Calculated properties

Crystal, Space group, Method, Remark, Result
Zr3SiN, Cmcm, PET-OMat-S (machine-learned potential), -, formation energy per atom -1.2 eV/atom
ordered Zn0.25Cd0.75S0.875Se0.125, P3m1, PBEsol, -, directionally averaged hole effective mass (harmonic mean) 0.403 mₑ; median optical transition energy 5.416 eV
C16H48Ge4Tl2P2, P-1, BLYP+D3(BJ), doubtful, directionally averaged hole effective mass (harmonic mean) 9.107 mₑ
MgZrPd2, P4/mmm, PET-MAD-S 1.6 (machine-learned potential), without LO-TO splitting, ω_max(Γ) 270 1/cm